4H-SiC (P63mc), Cu on Si's site, 4H polytype, charge +1, spin 1, on the hexagonal site of Si, about C1 symmetry, nucleus: C with 4 Si at 1.88 to 1.89 Å, 2.98 Å from the atom with the most spin; PBEsol on HSE06 geometries; isotropic ¹³C hyperfine coupling constant 4.37 MHz; dipolar ¹³C hyperfine coupling constant T (A∥ = a_iso + 2T) 2.30 MHz; N↑ − N↓ in the atom's Voronoi cell 0.042 electrons
C (Fd-3m, No. 227), substitutional O dopant (OC), charge -1, spin 1/2, about Cs symmetry, nucleus: C with 4 C at 1.53 to 1.55 Å, 2.32 Å from the atom with the most spin, mean of 2 alike; PBEsol on HSE06 geometries; isotropic ¹³C hyperfine coupling constant 31.9 MHz; dipolar ¹³C hyperfine coupling constant T (A∥ = a_iso + 2T) 2.71 MHz; N↑ − N↓ in the atom's Voronoi cell 0.026 electrons